W4CoCuAl10 [P4/mmm, tetragonal] by EAM (force field) → C44 46.35 GPa, VRH Poisson's ratio 0.391
ordered In0.8Ga0.2As0.6Sb0.4 [R3m, rhombohedral] by PBEsol → C44 21.80 GPa, VRH Poisson's ratio 0.300, hardness (Vickers, empirical estimate) 3.494 GPa, aggregate compressional wave velocity VP 3.807 km s⁻¹, transverse sound velocity vt of the polycrystalline aggregate 2.034 km s⁻¹, Debye temperature from elastic constants 218.7 K
Ti4ZnGeC2 [P-6m2] by PET-MAD-S 1.6 (machine-learned potential) → C44 78.56 GPa, VRH Poisson's ratio 0.250, aggregate compressional wave velocity VP 6.759 km s⁻¹, transverse sound velocity vt of the polycrystalline aggregate 3.901 km s⁻¹, Debye temperature from elastic constants 543.1 K
Pd2Au3CuSn6 [P-3m1, trigonal] by PET-OMat-S (machine-learned potential) → C44 31.72 GPa, VRH Poisson's ratio 0.382, aggregate compressional wave velocity VP 3.272 km s⁻¹, transverse sound velocity vt of the polycrystalline aggregate 1.432 km s⁻¹, Debye temperature from elastic constants 172.0 K
Al4Se3SCl4 [P3m1, trigonal] by rev-vdW-DF2 → C44 5.39 GPa, highest phonon frequency at q = 0 for the cell used in the calculation 554.3 cm-1, enthalpy of mixing ΔH_mix from the P3m1 end members AlSCl and AlSeCl 2.165 meV atom⁻¹, VRH Poisson's ratio 0.267
Mg3Se2S [Cm, monoclinic] by SevenNet-0 (machine-learned potential) → C44 14.19 GPa, VRH Poisson's ratio 0.339, aggregate compressional wave velocity VP 5.010 km s⁻¹, transverse sound velocity vt of the polycrystalline aggregate 2.471 km s⁻¹, Debye temperature from elastic constants 280.0 K
VPd7 [I4/mmm, tetragonal] by MEAM (force field) → C44 80.97 GPa, VRH Poisson's ratio 0.374, aggregate compressional wave velocity VP 5.014 km s⁻¹, transverse sound velocity vt of the polycrystalline aggregate 2.246 km s⁻¹, Debye temperature from elastic constants 308.6 K
CoPdZn2 [P4/mmm, tetragonal] by PET-OMat-S (machine-learned potential) → C44 90.90 GPa, VRH Poisson's ratio 0.324, aggregate compressional wave velocity VP 4.892 km s⁻¹, transverse sound velocity vt of the polycrystalline aggregate 2.496 km s⁻¹, Debye temperature from elastic constants 352.8 K
Sc4Ag2CuAl [R-3m, rhombohedral] by PET-OMat-S (machine-learned potential) → C44 29.65 GPa, VRH Poisson's ratio 0.318, aggregate compressional wave velocity VP 4.889 km s⁻¹, transverse sound velocity vt of the polycrystalline aggregate 2.526 km s⁻¹, Debye temperature from elastic constants 313.1 K
LiCu2TaS4 [P-42m, tetragonal] by PBEsol → C44 5.51 GPa, highest phonon frequency at q = 0 for the cell used in the calculation 432.1 cm-1, VRH Poisson's ratio 0.266, aggregate compressional wave velocity VP 3.351 km s⁻¹, transverse sound velocity vt of the polycrystalline aggregate 1.891 km s⁻¹, Debye temperature from elastic constants 222.8 K
ScF3 [Pm-3m] by PET-MAD-S 1.6 (machine-learned potential) → C44 81.82 GPa, VRH Poisson's ratio 0.307, aggregate compressional wave velocity VP 7.649 km s⁻¹, transverse sound velocity vt of the polycrystalline aggregate 4.038 km s⁻¹, Debye temperature from elastic constants 529.3 K
TiPdNiAu [I-4m2, tetragonal] by EAM (force field) → C44 59.45 GPa, VRH Poisson's ratio 0.383, aggregate compressional wave velocity VP 4.066 km s⁻¹, transverse sound velocity vt of the polycrystalline aggregate 1.768 km s⁻¹, Debye temperature from elastic constants 239.0 K
Co4NiCu [P3m1] by EAM (force field) → C44 57.56 GPa, VRH Poisson's ratio 0.325, aggregate compressional wave velocity VP 5.384 km s⁻¹, transverse sound velocity vt of the polycrystalline aggregate 2.740 km s⁻¹, Debye temperature from elastic constants 408.5 K
ordered Ba0.5Ca0.5AgZn [P-3m1, trigonal] by SevenNet-l3i5 (machine-learned potential) → C44 7.31 GPa, VRH Poisson's ratio 0.357, aggregate compressional wave velocity VP 3.243 km s⁻¹, transverse sound velocity vt of the polycrystalline aggregate 1.529 km s⁻¹, Debye temperature from elastic constants 172.4 K
ordered Hf0.5Zr0.5N [P-6m2, hexagonal] by MACE-MPA-0 (machine-learned potential) → C44 126.8 GPa, VRH Poisson's ratio 0.248, aggregate compressional wave velocity VP 6.589 km s⁻¹, transverse sound velocity vt of the polycrystalline aggregate 3.812 km s⁻¹, Debye temperature from elastic constants 550.9 K
YIr3B2 [P6/mmm] by PET-OMat-S (machine-learned potential) → C44 126.6 GPa, VRH Poisson's ratio 0.300, aggregate compressional wave velocity VP 5.322 km s⁻¹, transverse sound velocity vt of the polycrystalline aggregate 2.845 km s⁻¹, Debye temperature from elastic constants 396.7 K
Ti4Al3 [P6_3/m, hexagonal] by PET-MAD-S 1.6 (machine-learned potential) → C44 60.30 GPa, VRH Poisson's ratio 0.244, aggregate compressional wave velocity VP 6.744 km s⁻¹, transverse sound velocity vt of the polycrystalline aggregate 3.924 km s⁻¹, Debye temperature from elastic constants 510.4 K
CsCaHCl2 [P4/mmm, tetragonal] by PET-MAD-S 1.6 (machine-learned potential) → C44 15.77 GPa, VRH Poisson's ratio 0.252, aggregate compressional wave velocity VP 4.020 km s⁻¹, transverse sound velocity vt of the polycrystalline aggregate 2.316 km s⁻¹, Debye temperature from elastic constants 253.4 K
delafossite AgGaO2 [R-3m, rhombohedral] by PBEsol → C44 16.52 GPa, VRH Poisson's ratio 0.356
Ca5PdAu4 [P4/mmm, tetragonal] by PET-OMAD-S (machine-learned potential) → C44 27.95 GPa, VRH Poisson's ratio 0.316, aggregate compressional wave velocity VP 3.271 km s⁻¹, transverse sound velocity vt of the polycrystalline aggregate 1.696 km s⁻¹, Debye temperature from elastic constants 200.6 K
Ru2Cu7Al3 [P3m1] by PET-MAD-S 1.6 (machine-learned potential) → C44 34.08 GPa, VRH Poisson's ratio 0.357
Ti7Co6 [R-3m, rhombohedral] by MACE-MPA-0 (machine-learned potential) → C44 37.68 GPa, VRH Poisson's ratio 0.338, aggregate compressional wave velocity VP 5.828 km s⁻¹, transverse sound velocity vt of the polycrystalline aggregate 2.884 km s⁻¹, Debye temperature from elastic constants 405.1 K
ZrNi5Al4 [P4/mmm, tetragonal] by EAM (force field) → C44 60.97 GPa, VRH Poisson's ratio 0.395
Nb4AlGeC2 [P-6m2] by PET-MAD-S 1.6 (machine-learned potential) → C44 156.6 GPa, VRH Poisson's ratio 0.257